{"formula": "an intermediate of the gas-phase ligand exchange MoO2(acac)2 + BH3 → MoH(O)2(acac) + BH2OC(CH3)(CHC(CH3)(O))", "case": "singlet, with both the old and the new bonds; acac: acetylacetonate", "xc": "ωB97X-D3(BJ)", "distance between the B and O atoms that become bonded in the reaction [Å]": 1.53, "Mayer bond order of the B–O bond formed in the reaction": 0.74}